W_Co at the Si-terminated CoSi2(111)/N-terminated WC-type TaN(0001) coincidence interface, one solute atom per 0.86 nm², matched at 7:12 surface cells, rotated by 10.9°, TaN strained by -2.2% and -2.2% by DFT-r2SCAN (remark: not checked against measurements; an idealized interface, with no sites tried inside the TaN; a lower structure may exist; the clean interface may be only metastable; the conductor would break within itself first; the fracture surfaces are metastable) -> free-surface segregation energy from its most stable form, off the lattice sites beside an empty Co site, in bulk CoSi2 (negative if bound) (solute on the CoSi2 fracture surface) -0.83 eV